Formula; Case; Theory; Remark; 0/-1 trap level above the In0.5Ga0.5As valence band edge [eV]
interstitial H near the interface of Al2O3 on cation-terminated In0.5Ga0.5As(001); 4.3 Å into the In0.5Ga0.5As from interface 1, the upper cation-terminated (001) face of In0.5Ga0.5As against Al2O3, bonded to 1 As at charge +1, bonded to 1 Ga at charge -1; r2SCAN meta-GGA; "one site in one model; one charge is only metastable; the same calculation in HSE06 missed its lab check"; 0.20